formula, system, theory, remark, result
fluorine incorporated in place of oxygen in an amorphous Ga-Zn-O network (Ga-to-Zn ratio of 1 to 5), "Fermi level at the conduction band minimum, against ½F2 and ½O2", HSE06, "a learned potential made the glass; not checked against measurements; some of its traps are shallow in r2SCAN, and may ionise in a larger cell", standard deviation over sites of the formation energy (charge -1) 0.39 eV
one H substituting for O in amorphous In-Ga-Zn oxide (In:Ga:Zn = 2:1:2), "Fermi level at the conduction band minimum, against ½O2 and ½H2", HSE06 (relaxed in HSE06), a learned potential made the glass; not checked against measurements, standard deviation over sites of the formation energy (charge +1) 0.34 eV
"two H at a single O vacancy site in amorphous In Ga Zn oxide with In, Ga and Zn in the atomic ratio 5:1:6", "Fermi level at the conduction band minimum, against ½O2 and ½H2", DD-PBE0, "a learned potential made the glass; not checked against measurements; some of its traps are shallow in r2SCAN, and may ionise in a larger cell", standard deviation over sites of the formation energy (charge 0) 0.32 eV
fluorine interstitial in a-InGaZnO₄, "Fermi level at the conduction band minimum, against ½F2", r2SCAN, a learned potential made the glass; not checked against measurements, standard deviation over sites of the formation energy (charge -1) 0.20 eV
interstitial Cl in amorphous In-Ga-Zn oxide (In:Ga:Zn = 10:1:1), "Fermi level at the conduction band minimum, against ½Cl2", HSE06, a learned potential made the glass; not checked against measurements, standard deviation over sites of the formation energy (charge -1) 0.51 eV
interstitial hydrogen in amorphous indium gallium zinc oxide (In:Ga:Zn = 2:1:1), "Fermi level at the conduction band minimum, against ½H2", r2SCAN, "a learned potential made the glass; not checked against measurements; some of its traps are shallow in r2SCAN, and may ionise in a larger cell", standard deviation over sites of the formation energy (charge -1) 0.44 eV
O-site F dopant in amorphous InGaZnO (In/Ga/Zn = 2/1/3), "Fermi level at the conduction band minimum, against ½F2 and ½O2", HISS, "a learned potential made the glass; not checked against measurements; some of its traps are shallow in r2SCAN, and may ionise in a larger cell", standard deviation over sites of the formation energy (charge -1) 0.49 eV
oxygen vacancy in amorphous indium–zinc oxide (In:Zn atomic ratio 1:5), "Fermi level at the conduction band minimum, against ½O2", DD-PBE0, a learned potential made the glass; not checked against measurements, standard deviation over sites of the formation energy (charge +2) 0.63 eV
interstitial H in amorphous In-Ga oxide (In:Ga = 1:2), "Fermi level at the conduction band minimum, against ½H2", DD-PBE0, a learned potential made the glass; not checked against measurements, "standard deviation over sites of the formation energy (charge +1) 0.29 eV; standard deviation over sites of the formation energy (charge -1, counting only the hydride at -1) 0.29 eV"
an O vacancy in amorphous In-Zn oxide (In:Zn = 5:1), "Fermi level at the conduction band minimum, against ½O2", HSE06 (relaxed in HSE06), "a learned potential made the glass; not checked against measurements; some of its traps are shallow in r2SCAN, and may ionise in a larger cell", standard deviation over sites of the formation energy (charge 0) 0.53 eV
"hydrogen interstitial defect in a-In-Ga-O, In/Ga = 2/1", "Fermi level at the conduction band minimum, against ½H2", r2SCAN, "a learned potential made the glass; not checked against measurements; some of its traps are shallow in r2SCAN, and may ionise in a larger cell", standard deviation over sites of the formation energy (charge -1) 0.36 eV
one H substituting for O in amorphous In-Ga-Zn oxide (In:Ga:Zn = 1:3:2), "Fermi level at the conduction band minimum, against ½O2 and ½H2", r2SCAN, "a learned potential made the glass; not checked against measurements; some of its traps are shallow in r2SCAN, and may ionise in a larger cell", standard deviation over sites of the formation energy (charge -1) 0.47 eV
one H substituting for O in amorphous In-Ga-Zn oxide (In:Ga:Zn = 1:1:4), "Fermi level at the conduction band minimum, against ½O2 and ½H2", r2SCAN, "a learned potential made the glass; not checked against measurements; some of its traps are shallow in r2SCAN, and may ionise in a larger cell", standard deviation over sites of the formation energy (charge -1) 0.44 eV
an O vacancy holding two H in amorphous In-Ga oxide (In:Ga = 3:1), "Fermi level at the conduction band minimum, against ½O2 and ½H2", r2SCAN, a learned potential made the glass; not checked against measurements, standard deviation over sites of the formation energy (charge +2) 0.51 eV; standard deviation over sites of the formation energy (charge 0) 0.31 eV
interstitial H in amorphous In-Ga-Zn oxide (In:Ga:Zn = 3:1:2), "Fermi level at the conduction band minimum, against ½H2", HSE06, "a learned potential made the glass; not checked against measurements; some of its traps are shallow in r2SCAN, and may ionise in a larger cell", standard deviation over sites of the formation energy (charge -1) 0.49 eV
oxygen vacancy in amorphous In₂O₃, "Fermi level at the conduction band minimum, against ½O2", HSE06, a learned potential made the glass; not checked against measurements, standard deviation over sites of the formation energy (charge +2) 0.63 eV
O-site Cl dopant in amorphous InGaZnO (In/Ga/Zn = 1/2/1), "Fermi level at the conduction band minimum, against ½Cl2 and ½O2", DD-PBE0, "a learned potential made the glass; not checked against measurements; some of its traps are shallow in r2SCAN, and may ionise in a larger cell", standard deviation over sites of the formation energy (charge -1) 0.62 eV
an O vacancy holding one H in amorphous In-Zn oxide (In:Zn = 1:3), "Fermi level at the conduction band minimum, against ½O2 and ½H2", HSE06, a learned potential made the glass; not checked against measurements, standard deviation over sites of the formation energy (charge +1) 0.35 eV
interstitial F in amorphous In-Ga-Zn oxide (In:Ga:Zn = 3:1:1), "Fermi level at the conduction band minimum, against ½F2", HSE06, a learned potential made the glass; not checked against measurements, standard deviation over sites of the formation energy (charge -1) 0.25 eV
F on O's site in amorphous In-Ga-Zn oxide (In:Ga:Zn = 1:4:1), "Fermi level at the conduction band minimum, against ½F2 and ½O2", r2SCAN, "a learned potential made the glass; not checked against measurements; some of its traps are shallow in r2SCAN, and may ionise in a larger cell", standard deviation over sites of the formation energy (charge -1) 0.30 eV
"chlorine interstitial defect in a-In-Zn-O, In/Zn = 1/2", "Fermi level at the conduction band minimum, against ½Cl2", HSE06, a learned potential made the glass; not checked against measurements, standard deviation over sites of the formation energy (charge -1) 0.26 eV
interstitial hydrogen in amorphous indium gallium zinc oxide (In:Ga:Zn = 1:3:6), "Fermi level at the conduction band minimum, against ½H2", HISS, "a learned potential made the glass; not checked against measurements; some of its traps are shallow in r2SCAN, and may ionise in a larger cell", standard deviation over sites of the formation energy (charge -1) 0.49 eV
interstitial H in amorphous In-Ga-Zn oxide (In:Ga:Zn = 2:2:1), "Fermi level at the conduction band minimum, against ½H2", HSE06 (relaxed in HSE06), a learned potential made the glass; not checked against measurements, "standard deviation over sites of the formation energy (charge +1) 0.25 eV; standard deviation over sites of the formation energy (charge -1, counting only the hydride at -1) 0.40 eV"
interstitial chlorine in amorphous indium gallium zinc oxide (In:Ga:Zn = 1:1:2), "Fermi level at the conduction band minimum, against ½Cl2", HISS, a learned potential made the glass; not checked against measurements, standard deviation over sites of the formation energy (charge -1) 0.29 eV